Simulation summary

- Na$_{2}$Cu$_{2}$ZrS$_{4}$ [C2/m, no. 12]: HSE06 shortest interatomic distance 2.289 Å
- Cu$_{3}$VS$_{4}$ [I-42m, no. 121], v$_\text{Cu}^{0}$ defect (site 1 of 2), 32-atom cell, chemical potentials of the pure elements: vdW-DF2 (remark: doubtful: it includes the strain energy of another functional's geometry) ΔE$_{f}$ 0.10 eV
- FePtNi$_{2}$(100) surface [I4/mmm, no. 139], 3.6 Å thick layer: HSE06 (remark: doubtful: it includes the strain energy of another functional's geometry) E$_{surf}$ 1.85 J/m^2
- RbTiSe2, (001) film, about 8 Å thick (on the ordered crystal's own axes): HSE06 largest single-site spin moment (m$_{max}$) 0.839 μ_B
- HfPtCuIn [F-43m, no. 216], O$_\text{i}^{0}$ defect, calculated in a cell of 32 atoms: BEEF-vdW N(E) within ~0.4 eV of E$_{F}$ 0.331 states/eV per atom
- Ba$_{2}$SrS$_{3}$, (100) surface slab, roughly 11 Å in thickness, corresponding to a {110} face of the cubic parent: HSE06 theoretical electronic band gap 2.68 eV
- SrIrGaO$_{6}$(11-20) surface [P312, no. 149], 5.1 Å thick layer: r2SCAN average distance from each atom to its closest neighbor 1.860 Å, distance between the top and bottom atomic planes of the slab 6.321 Å, shortest interatomic distance 1.677 Å
- Cd2HgSSe2 [Cmc21]: r2SCAN electron effective mass m* 0.07 m_0